Q: What does PBE+D3 give for ordered Ba₀.₅Sr₀.₅Au₂O₄ (I4̄, #82)?
A: The enthalpy of mixing ΔH_mix from the I41/a end members BaAu₂O₄ and SrAu₂O₄ is 5.800 meV atom⁻¹.